GFN1-xTB (tight binding) gives wurtzite gallium nitride [P6_3mc, hexagonal] ((11-20) in-plane biaxial strain of +2.4%, no out-of-plane cell relaxation) an energy relative to the unstrained cell of 10.38 meV/atom and a mean in-plane stress, positive in tension of 5.038 GPa.

PBEsol predicts that PbGeSSe [Pmc2_1, orthorhombic] (under biaxial strain of -1% in the (010) plane) has an energy relative to the unstrained cell of 1.166 meV/atom and a mean in-plane stress, positive in tension of -0.738 GPa.

PBEsol gives MnCoNi2 [Pmmm] (+1.5% biaxial strain in the (010) plane, other dimensions held) (remark: doubtful) an energy relative to the unstrained cell of 5.901 meV/atom.

PBEsol predicts that ZrNiAl [P-62m, hexagonal] ((0001) in-plane biaxial strain of -4.5%, no out-of-plane cell relaxation) (remark: doubtful) has an energy relative to the unstrained cell of 66.15 meV/atom.

WC gives rhombohedral aluminum carbide [R-3m, rhombohedral] ((0001) in-plane biaxial strain of +3%, no out-of-plane cell relaxation) an energy relative to the unstrained cell of 26.98 meV/atom and a mean in-plane stress, positive in tension of 11.48 GPa.

PBE predicts that TaNbP2 [Imm2] (+1% uniaxial strain along [010]) has an energy relative to the unstrained cell of 1.236 meV/atom and a uniaxial stress, positive in tension of 2.426 GPa.

r2SCAN gives nickel oxide [P4_2/mmc, tetragonal] (+1% axial strain in the [100] direction) an energy relative to the unstrained cell of 0.810 meV/atom and a uniaxial stress, positive in tension of 2.696 GPa.

MACE-MPA-0 (machine-learned potential) predicts that RuCo3Ge2Si2 [Cm, monoclinic] (under biaxial strain of -2% in the (001) plane) has an energy relative to the unstrained cell of 7.615 meV/atom and a mean in-plane stress, positive in tension of -4.236 GPa.

PBE+D3(BJ) predicts that W3S5Se [Cm] (+3% biaxial strain in the (001) plane, other dimensions held) has an energy relative to the unstrained cell of 27.70 meV/atom and a mean in-plane stress, positive in tension of 7.811 GPa.

PBEsol gives Ba2TaSnO6 [P4/mmm, tetragonal] ((001) in-plane biaxial strain of +3.6%, no out-of-plane cell relaxation) (remark: doubtful) an energy relative to the unstrained cell of 39.23 meV/atom.

MACE-MPA-0 (machine-learned potential) gives Fe4RhCo3 [P4/mmm, tetragonal] (under biaxial strain of -1.2% in the (001) plane) an energy relative to the unstrained cell of 2.738 meV/atom and a mean in-plane stress, positive in tension of -2.881 GPa.

PET-OMat-S (machine-learned potential) predicts that RuNiAl2 [P4/mmm] (-3% biaxial strain in the (001) plane, other dimensions held) has an energy relative to the unstrained cell of 30.45 meV/atom and a mean in-plane stress, positive in tension of -13.60 GPa.

PBE+D3(BJ) predicts that a nanosheet of In2PBr (isotropic in-plane strain of +2.4%) has an energy relative to the unstrained cell of 7.052 meV/atom and a mean in-plane stress, positive in tension of 1.706 N/m.

GFN1-xTB (tight binding) predicts that GaAlPAs [Pmm2, orthorhombic] (-1.6% axial strain in the [010] direction) has an energy relative to the unstrained cell of 1.670 meV/atom and a uniaxial stress, positive in tension of -1.542 GPa.

r2SCAN gives Na2Si2O5 [Ccc2] (+0.5% biaxial strain in the (001) plane) an energy relative to the unstrained cell of 0.312 meV/atom and a mean in-plane stress, positive in tension of 0.825 GPa.

PBE+D3(BJ) predicts that Al2NP [R3m, rhombohedral] (+1% axial strain in the [11-20] direction) has an energy relative to the unstrained cell of 0.573 meV/atom and a uniaxial stress, positive in tension of 1.403 GPa.

PET-OMat-S (machine-learned potential) predicts that ferroelectric LiTaO3 [R3c] (+2.4% biaxial strain in the (0001) plane) has an energy relative to the unstrained cell of 7.870 meV/atom and a mean in-plane stress, positive in tension of 4.634 GPa.

r2SCAN+D3(BJ) gives In2Ga2SSe3 [P3m1] (-1% biaxial strain in the (0001) plane) an energy relative to the unstrained cell of 1.782 meV/atom and a mean in-plane stress, positive in tension of -1.067 GPa.

rigid-ion Morse (force field) gives ZrTi3O8 [Cmmm, orthorhombic] (under biaxial strain of -2.4% in the (010) plane) an energy relative to the unstrained cell of 25.10 meV/atom and a mean in-plane stress, positive in tension of -15.98 GPa.

SevenNet-0 (machine-learned potential) gives Ru2Ge3 [P-4c2, tetragonal] ((001) in-plane biaxial strain of +1.5%, no out-of-plane cell relaxation) an energy relative to the unstrained cell of 7.088 meV/atom and a mean in-plane stress, positive in tension of 4.632 GPa.

SevenNet-0 (machine-learned potential) predicts that Sr2HfTiO6 [Amm2, orthorhombic] (under biaxial strain of +2% in the (001) plane) has an energy relative to the unstrained cell of 9.595 meV/atom and a mean in-plane stress, positive in tension of 5.575 GPa.

GFN1-xTB (tight binding) gives Sn2Si3Ge5 [Imm2] (+2% biaxial strain in the (001) plane) an energy relative to the unstrained cell of 5.794 meV/atom and a mean in-plane stress, positive in tension of 1.827 GPa.

SevenNet-l3i5+D3(BJ) (machine-learned potential) predicts that Sn2Pt2S7Se [Cm, monoclinic] (+3% axial strain in the [100] direction) has an energy relative to the unstrained cell of 1.510 meV/atom and a uniaxial stress, positive in tension of 0.740 GPa.

Tersoff (force field) gives hexagonal-diamond Ge [P63/mmc] (+2.4% shear strain between [11-20] and [0001]) an energy relative to the unstrained cell of 2.176 meV/atom and a shear stress of 1.280 GPa.